Simulation summary

1. (100) Pt₂CuAl surface (I4/mmm, tetragonal), thickness t = 6.0 Å: MACE-MPA-0 (machine-learned potential) surface energy 1.7 J/m²
2. (100) V₃Ga₂ surface (P4/mbm, tetragonal), thickness t = 6.5 Å: r2SCAN meta-GGA surface energy 2.6 J/m²
3. (10-10) La₃Pt₂NiSn₃ surface (P-62m, hexagonal), thickness t = 19.7 Å: PET-OMat-S (machine-learned potential) surface energy 0.9 J/m²
4. (110) TiTa₂Nb₂ surface (C2/m, monoclinic), thickness t = 13.0 Å: PET-OMAD-S (machine-learned potential) surface energy 2.4 J/m²
5. (010) La₂Fe₂Al₂C surface (C2/m, monoclinic), thickness t = 10.5 Å: DFT-LDA (remark: doubtful: it includes the strain energy of another functional's geometry) surface energy 1.8 J/m²
6. (10-11) Hf₂S surface (P6₃/mmc, hexagonal), thickness t = 11.2 Å: r2SCAN meta-GGA surface energy 2.0 J/m²
7. (100) Ta₂VRu₅ surface (Pbam, orthorhombic), thickness t = 10.7 Å: BEEF-vdW (remark: doubtful: it includes the strain energy of another functional's geometry) surface energy 3.0 J/m²
8. (10-10) Co₂NiGa₃ surface (P-3m1, trigonal), thickness t = 3.5 Å: SevenNet-0 (machine-learned potential) surface energy 1.6 J/m²